Calculated properties

compound, method, remark, result
GaN–a-Y0.6Nb0.4O1.16N0.5 interface, r²SCAN with hybrid band edges, a learned potential made the glass; this method failed a lab check: barrier for electrons, "conduction band offset (CBO, the insulator relative to the semiconductor) 0.877 eV"
amorphous Sc0.8Hf0.2O1.6 on GaN, r²SCAN with hybrid band edges, a learned potential made the glass; this method failed a lab check: barrier for electrons, "conduction band offset (CBO, the insulator relative to the semiconductor) 1.687 eV"
monoclinic Ta2O5(100) with a tetragonal Ta5Si3(101) overlayer, r²SCAN+rVV10 with HSE06 band edges, this method failed a lab check: a barrier's change between two metals on one substrate, electron barrier height 0.73 eV; hole barrier height 3.96 eV
tetragonal BaS3(001) with a cubic V3Si(100) overlayer, r²SCAN+rVV10 with HSE06 band edges, this method failed a lab check: a barrier's change between two metals on one substrate, electron barrier height 0.46 eV; hole barrier height 1.99 eV
NiAs2 on ZnO(10-10), r²SCAN with HSE06 band edges, this method failed its lab check, electron barrier height 0.53 eV; hole barrier height 1.97 eV
V3Rh on GaAs(001), r²SCAN with HSE06 band edges, this method failed its lab check, electron barrier height 0.71 eV; hole barrier height 0.51 eV
Ti2N on top of CdS(10-10), r²SCAN with HSE06 band edges, this method failed its lab check, electron barrier height 0.06 eV; hole barrier height 2.10 eV
VPt3 on top of 3C-SiC(100), r²SCAN with HSE06 band edges, this method failed its lab check, electron barrier height 0.84 eV; hole barrier height 1.38 eV
PdSn4 on top of SiGe(110), r²SCAN with HSE06 band edges, this method failed its lab check, electron barrier height 0.82 eV; hole barrier height 0.21 eV
interface between Rh(111) and zircon-structured YVO4(110), r²SCAN+rVV10 with HSE06 band edges, -, electron barrier height 0.67 eV
Nb on top of Ge(110), r²SCAN with HSE06 band edges, -, electron barrier height 0.66 eV; hole barrier height -0.01 eV
"Ti5Si3 on top of Si(111), with Al segregated at the interface", r²SCAN with HSE06 band edges, this method failed its lab check, electron barrier height 0.38 eV; hole barrier height 0.74 eV